DFT results

1T-niobium disulfide, at p = 0.5 GPa | r2SCAN+rVV10+SOC | volume: 19.2 A^3/atom
trigonal ScGaAl2O6 in P-3m1, trigonal | DFT (r2SCAN) | volume: 10.0 A^3/atom
orthorhombic NbWSn2Te8 in Pmm2, orthorhombic | OFR2 | mean density of states in a window of roughly ±0.4 eV centred on E_F: 0.621 states/eV per atom
NaMg3CdP3 in Pmm2 | DFT (PBEsol) | hole conductivity effective mass (directional harmonic mean): 0.411 m_0